We ran PBEsol on an adsorbed silver cluster of 2 atoms on clean RuAl(110) (lowest-energy non-flat-lying structure) and found that its minimum Ag–Ag distance within the cluster is 2.56 Å, its shortest distance to a surface Ru atom is 2.64 Å, its cluster charge by Bader (QTAIM) partitioning is -0.19 e, its net Hirshfeld spin moment of the cluster is 0.0 Bohr magnetons and its cluster–support adhesion energy, E_adh (gas-phase cluster fixed in the adsorbed geometry as reference, positive for binding) is 2.06 eV.